First-principles data

r2SCAN+SOC predicts that Sr3Sc2Si3O12 (Ia-3d) has a valence-band spin splitting of 0.00 meV, an α (VB spin splitting) of 0.00 eV Å, a magnitude of the conduction-band spin splitting of 0.00 meV and a CB spin-splitting coefficient α of 0.00 eV Å. r2SCAN+SOC gives LiAgPb2Br6 (R3) a valence-band spin splitting of 19 meV, a magnitude of the conduction-band spin splitting of 250 meV and a CB spin-splitting coefficient α of 0.94 eV Å. r2SCAN+SOC predicts that ZnP2S6 (C2/c) has a valence-band spin splitting of 0.00 meV, an α (VB spin splitting) of 0.00 eV Å, a magnitude of the conduction-band spin splitting of 0.00 meV and a CB spin-splitting coefficient α of 0.00 eV Å. r2SCAN+SOC predicts that Rb5KI6 (C2/m) has a valence-band spin splitting of 0.00 meV, an α (VB spin splitting) of 0.00 eV Å, a magnitude of the conduction-band spin splitting of 0.00 meV and a CB spin-splitting coefficient α of 0.00 eV Å. r2SCAN+SOC predicts that Cs2In6Ge3Te14 (P-3m1) has a valence-band spin splitting of 0.00 meV, an α (VB spin splitting) of 0.00 eV Å, a magnitude of the conduction-band spin splitting of 0.00 meV and a CB spin-splitting coefficient α of 0.00 eV Å. r2SCAN+SOC gives antiferroelectric NaCN (Pmmn) a valence-band spin splitting of 0.00 meV, an α (VB spin splitting) of 0.00 eV Å, a magnitude of the conduction-band spin splitting of 0.00 meV and a CB spin-splitting coefficient α of 0.00 eV Å. r2SCAN+SOC predicts that ThOsH6 (R-3m) has a valence-band spin splitting of 0.00 meV, an α (VB spin splitting) of 0.00 eV Å, a magnitude of the conduction-band spin splitting of 0.00 meV and a CB spin-splitting coefficient α of 0.00 eV Å. r2SCAN+SOC predicts that LaGa(PO4)2 (P-3) has a valence-band spin splitting of 0.00 meV, an α (VB spin splitting) of 0.00 eV Å, a magnitude of the conduction-band spin splitting of 0.00 meV and a CB spin-splitting coefficient α of 0.00 eV Å. r2SCAN+SOC predicts that ThP2N4 (C2) has a valence-band spin splitting of 15 meV, an α (VB spin splitting) of 0.21 eV Å, a magnitude of the conduction-band spin splitting of 7 meV and a CB spin-splitting coefficient α of 0.15 eV Å. r2SCAN+SOC gives Na6MgF8 (Fm-3m) a valence-band spin splitting of 0.00 meV, an α (VB spin splitting) of 0.00 eV Å, a magnitude of the conduction-band spin splitting of 0.00 meV and a CB spin-splitting coefficient α of 0.00 eV Å. r2SCAN+SOC predicts that Ba3In2(HPO3)6 (R-3) has a valence-band spin splitting of 0.00 meV, an α (VB spin splitting) of 0.00 eV Å, a magnitude of the conduction-band spin splitting of 0.00 meV and a CB spin-splitting coefficient α of 0.00 eV Å. r2SCAN+SOC predicts that C14H12N2O (P-1) has a valence-band spin splitting of 0.00 meV, an α (VB spin splitting) of 0.00 eV Å, a magnitude of the conduction-band spin splitting of 0.00 meV and a CB spin-splitting coefficient α of 0.00 eV Å. r2SCAN+SOC gives C34H22F4 (P-1) a valence-band spin splitting of 0.00 meV, an α (VB spin splitting) of 0.00 eV Å, a magnitude of the conduction-band spin splitting of 0.00 meV and a CB spin-splitting coefficient α of 0.00 eV Å. r2SCAN+SOC predicts that ordered Mg0.5Hg0.5S (Cm) has a valence-band spin splitting of 23 meV, a magnitude of the conduction-band spin splitting of 0.00 meV and a CB spin-splitting coefficient α of 0.14 eV Å. r2SCAN+SOC gives CsRbTiO3 (C2/c) a valence-band spin splitting of 0.00 meV, an α (VB spin splitting) of 0.00 eV Å, a magnitude of the conduction-band spin splitting of 0.00 meV and a CB spin-splitting coefficient α of 0.00 eV Å. r2SCAN+SOC predicts that LiBSe3 (P-1) has a valence-band spin splitting of 0.00 meV, an α (VB spin splitting) of 0.00 eV Å, a magnitude of the conduction-band spin splitting of 0.00 meV and a CB spin-splitting coefficient α of 0.00 eV Å. r2SCAN+SOC predicts that K2LiInMo3O12 (P21) has a valence-band spin splitting of 2 meV and a magnitude of the conduction-band spin splitting of 0.00 meV. r2SCAN+SOC predicts that Li2CdO2 (P-3m1) has a valence-band spin splitting of 0.00 meV, an α (VB spin splitting) of 0.00 eV Å, a magnitude of the conduction-band spin splitting of 0.00 meV and a CB spin-splitting coefficient α of 0.00 eV Å. r2SCAN+SOC predicts that C6H7BrO3 (P212121) has a valence-band spin splitting of 0.00 meV and a magnitude of the conduction-band spin splitting of 0.00 meV. r2SCAN+SOC predicts that GaAtBr (P1) has a valence-band spin splitting of 200 meV and a magnitude of the conduction-band spin splitting of 210 meV. r2SCAN+SOC predicts that Sc(TeO3)F (Pnna) has a valence-band spin splitting of 0.00 meV, an α (VB spin splitting) of 0.00 eV Å, a magnitude of the conduction-band spin splitting of 0.00 meV and a CB spin-splitting coefficient α of 0.00 eV Å. r2SCAN+SOC predicts that SbF3 (P212121) has a valence-band spin splitting of 4 meV, a magnitude of the conduction-band spin splitting of 43 meV and a CB spin-splitting coefficient α of 0.20 eV Å. r2SCAN+SOC gives KNa2GaO3 (Pnma) a valence-band spin splitting of 0.00 meV, an α (VB spin splitting) of 0.00 eV Å, a magnitude of the conduction-band spin splitting of 0.00 meV and a CB spin-splitting coefficient α of 0.00 eV Å. r2SCAN+SOC gives RbBi3O4Cl2 (Amm2) a valence-band spin splitting of 36 meV, a magnitude of the conduction-band spin splitting of 210 meV and a CB spin-splitting coefficient α of 1.4 eV Å. r2SCAN+SOC predicts that C6H2BrF3 (Pc) has a valence-band spin splitting of 0.00 meV and a magnitude of the conduction-band spin splitting of 2 meV. r2SCAN+SOC predicts that C10H11NO4 (P-1) has a valence-band spin splitting of 0.00 meV, an α (VB spin splitting) of 0.00 eV Å, a magnitude of the conduction-band spin splitting of 0.00 meV and a CB spin-splitting coefficient α of 0.00 eV Å. r2SCAN+SOC predicts that Rb4La3SbS8 (R-3m) has a valence-band spin splitting of 0.00 meV, an α (VB spin splitting) of 0.00 eV Å, a magnitude of the conduction-band spin splitting of 0.00 meV and a CB spin-splitting coefficient α of 0.00 eV Å. r2SCAN+SOC predicts that SrGa4Te7 (Pmn21) has a valence-band spin splitting of 0.00 meV, an α (VB spin splitting) of 0.09 eV Å and a magnitude of the conduction-band spin splitting of 28 meV. r2SCAN+SOC predicts that Ba2MgS2Br2 (I4/mmm) has a valence-band spin splitting of 0.00 meV, an α (VB spin splitting) of 0.00 eV Å, a magnitude of the conduction-band spin splitting of 0.00 meV and a CB spin-splitting coefficient α of 0.00 eV Å. r2SCAN+SOC gives ThZrN2Te (P21/m) a valence-band spin splitting of 0.00 meV, an α (VB spin splitting) of 0.00 eV Å, a magnitude of the conduction-band spin splitting of 0.00 meV and a CB spin-splitting coefficient α of 0.00 eV Å. r2SCAN+SOC gives Fr2AgInBr6 (Fm-3m) a valence-band spin splitting of 0.00 meV, an α (VB spin splitting) of 0.00 eV Å, a magnitude of the conduction-band spin splitting of 0.00 meV and a CB spin-splitting coefficient α of 0.00 eV Å. r2SCAN+SOC gives CuP4S3I (Cmce) a valence-band spin splitting of 0.00 meV, an α (VB spin splitting) of 0.00 eV Å, a magnitude of the conduction-band spin splitting of 0.00 meV and a CB spin-splitting coefficient α of 0.00 eV Å.